Calculated properties

When the reaction O-H* + GaMe3 → O-GaMe2* + CH4 (GaMe3 = trimethylgallium) at a full inhibitor layer of butanethiol (bound by BuSH + OH* → C4H9S* + H2O; 3.3 per nm²), less one molecule per cell, on OH-terminated amorphous HfO₂ (6.7 OH nm⁻²) (in-plane cell area 1.19 nm²) is calculated with optB88-vdW//r2SCAN+rVV10 (remark: not checked against measurements; one patch of a glass that a learned potential made), the saddle-point energy relative to the isolated reactants is -0.12 eV, the activation energy from the adsorbed state is 0.89 eV, the transition-state destabilization by the inhibitor (positive if raised), inhibited minus uninhibited surface at their respective best sites is 0.39 eV, the reaction energy from the separated reactants to the adsorbed products is -1.22 eV and the energy of the separated products relative to the separated reactants is -1.02 eV.